First-principles data

r2SCAN meta-GGA run on Ga3Al2Sb5 [I-4m2] (remark: doubtful) finished: mean lattice thermal conductivity at 300 K = 37.88 W/(m K)